| compound | space group | functional | result |
|---|---|---|---|
| Li₂TeI₆ | R-3 | rVV10 | single-crystal elastic constant C13 10.04 GPa; single-crystal elastic constant C33 25.86 GPa; single-crystal elastic constant C44 7.39 GPa; Poisson's ratio (Hill) 0.275 |
| Ge₆SSeTe₄ | P3m1 | rVV10 | single-crystal elastic constant C13 22.04 GPa; single-crystal elastic constant C33 36.63 GPa; single-crystal elastic constant C44 20.50 GPa; Poisson's ratio (Hill) 0.272 |
| Fe₁₅GaGe₄ | P4/mmm | PBEsol | single-crystal elastic constant C13 182.6 GPa; single-crystal elastic constant C33 261.0 GPa; single-crystal elastic constant C44 125.0 GPa; maximum local spin moment 2.299 μB; Poisson's ratio (Hill) 0.333 |
| YAgSe2 | P-421m | PBEsol | single-crystal elastic constant C13 43.90 GPa; single-crystal elastic constant C33 76.49 GPa; single-crystal elastic constant C44 30.20 GPa; Poisson's ratio (Hill) 0.288 |
| GdAgSi | P-62m | r2SCAN | single-crystal elastic constant C13 64.57 GPa; single-crystal elastic constant C33 161.1 GPa; single-crystal elastic constant C44 68.66 GPa; maximum local spin moment 7.090 μB; Poisson's ratio (Hill) 0.249; polycrystalline longitudinal elastic wave velocity v_l 4.538 km s⁻¹ |
| La₂PTe | R3m | PBEsol | single-crystal elastic constant C13 50.61 GPa; single-crystal elastic constant C33 124.0 GPa; single-crystal elastic constant C44 49.02 GPa; Poisson's ratio (Hill) 0.279; polycrystalline longitudinal elastic wave velocity v_l 4.327 km s⁻¹; transverse sound velocity v_t of the polycrystalline aggregate 2.394 km s⁻¹ |
| ZrZn2Sb | I-4m2 | PBEsol | single-crystal elastic constant C13 57.06 GPa; single-crystal elastic constant C33 203.1 GPa; single-crystal elastic constant C44 73.77 GPa; Poisson's ratio (Hill) 0.238; polycrystalline longitudinal elastic wave velocity v_l 4.962 km s⁻¹; transverse sound velocity v_t of the polycrystalline aggregate 2.911 km s⁻¹ |
| Ca₂BiSbO₆ | R-3 | r2SCAN | single-crystal elastic constant C13 76.64 GPa; single-crystal elastic constant C33 180.1 GPa; single-crystal elastic constant C44 60.25 GPa; Poisson's ratio (Hill) 0.294 |
| VIr₂Zn | P4/mmm | PBEsol | single-crystal elastic constant C13 214.6 GPa; single-crystal elastic constant C33 290.9 GPa; single-crystal elastic constant C44 138.4 GPa; Poisson's ratio (Hill) 0.318; polycrystalline longitudinal elastic wave velocity v_l 5.039 km s⁻¹; transverse sound velocity v_t of the polycrystalline aggregate 2.602 km s⁻¹ |
| FeIr₃Rh₁₂ | P4/mmm | PBEsol | single-crystal elastic constant C13 209.8 GPa; single-crystal elastic constant C33 473.0 GPa; single-crystal elastic constant C44 214.3 GPa; maximum local spin moment 2.874 μB; Poisson's ratio (Hill) 0.255 |
| Zn₅S₂SeTe₂ | R3m | PBEsol | single-crystal elastic constant C13 36.43 GPa; single-crystal elastic constant C33 117.2 GPa; single-crystal elastic constant C44 23.12 GPa; Poisson's ratio (Hill) 0.304; polycrystalline longitudinal elastic wave velocity v_l 4.341 km s⁻¹; transverse sound velocity v_t of the polycrystalline aggregate 2.305 km s⁻¹ |
| Sc₂SiTe | R-3m | PBEsol | single-crystal elastic constant C13 55.60 GPa; single-crystal elastic constant C33 115.8 GPa; single-crystal elastic constant C44 59.56 GPa; Poisson's ratio (Hill) 0.270; polycrystalline longitudinal elastic wave velocity v_l 5.270 km s⁻¹; transverse sound velocity v_t of the polycrystalline aggregate 2.958 km s⁻¹ |
| Sc5CoAg4 | P4/mmm | PBEsol | single-crystal elastic constant C13 86.73 GPa; single-crystal elastic constant C33 118.9 GPa; single-crystal elastic constant C44 47.24 GPa; maximum local spin moment 0.742 μB; Poisson's ratio (Hill) 0.342; polycrystalline longitudinal elastic wave velocity v_l 4.681 km s⁻¹ |
| Mg₂PbS₃ | P-3m1 | PBEsol | single-crystal elastic constant C13 48.63 GPa; single-crystal elastic constant C33 130.6 GPa; single-crystal elastic constant C44 49.17 GPa; Poisson's ratio (Hill) 0.259; polycrystalline longitudinal elastic wave velocity v_l 5.091 km s⁻¹; transverse sound velocity v_t of the polycrystalline aggregate 2.904 km s⁻¹ |
| InTeS₂ | R-3m | PBEsol | single-crystal elastic constant C13 40.41 GPa; single-crystal elastic constant C33 214.2 GPa; single-crystal elastic constant C44 5.44 GPa; Poisson's ratio (Hill) 0.413; polycrystalline longitudinal elastic wave velocity v_l 3.889 km s⁻¹; transverse sound velocity v_t of the polycrystalline aggregate 1.496 km s⁻¹ |
| LiLuTe₂ | P-3m1 | PBEsol | single-crystal elastic constant C13 15.11 GPa; single-crystal elastic constant C33 63.91 GPa; single-crystal elastic constant C44 25.06 GPa; Poisson's ratio (Hill) 0.210; polycrystalline longitudinal elastic wave velocity v_l 3.208 km s⁻¹; transverse sound velocity v_t of the polycrystalline aggregate 1.944 km s⁻¹ |